Calculated properties

Li₂PbGeS₃Se in #8 was studied in TASK (remark: doubtful), where its hole effective mass mh* harmonically averaged over directions equals 0.571 m0.

Sr₂AuO₂Cl in #166 was studied in r2SCAN+D3(BJ) (remark: doubtful), where its hole effective mass mh* harmonically averaged over directions equals 6.102 m0.